Calculated properties

| crystal | case | theory | remark | ⁸⁹Y Fermi contact coupling a$_{iso}$ [MHz] | Y-89 axial HFCC b (A∥ = a$_{iso}$ + 2b) [MHz] |
|---|---|---|---|---|---|
| cubic Y$_2$O$_3$ | V$_\text{O}$–V$_\text{O}$ pair, charge +1, spin 1/2, about C2 symmetry, nucleus: Y with 4 O at 2.23 to 2.24 Å, with the most spin | r²SCAN on HSE06 geometries | hardly checked against measurements for such a metal; the orbital term is left out, and may be large; the isotropic part lacks core polarization | 16.4 | -6.38 |